Crystal & Space group & Case & Functional & Result \\
\hline
4H hexagonal silver & - & neutral vacancy (site 2 of 2), periodic cell with 36 atoms & SCC-DFTB (tight binding) & density of states within about 0.4 eV of the Fermi energy 0.353 states/eV per atom \\
CuFeI$_4$ & P2/m & - & rev-vdW-DF2 & ΔE$_f$ -0.39 eV atom⁻¹ \\